Task: estimate the DFT (r2SCAN) result for FeGa3 (space group P42/mnm, No. 136).
Answer: density 7.08 g/cm³, energy above competing phases -18 meV/atom and cohesive energy 3.40 eV/atom